| Formula | Case | Theory | Remark | Median energy of its other sites above the most stable [eV] |
|---|---|---|---|---|
| single O atom inserted into amorphous Ta$_{75}$Si$_{25}$ | mean value for the set of cells | r2SCAN on a learned potential's geometries | a learned potential made the glass; too high, as those sites weren't relaxed in DFT | 1.82 |
| single Cl atom inserted into amorphous Ta$_{4}$N$_{5}$ | mean value for the set of cells | r2SCAN on a learned potential's geometries | a learned potential made the glass; too high, as those sites weren't relaxed in DFT | 3.64 |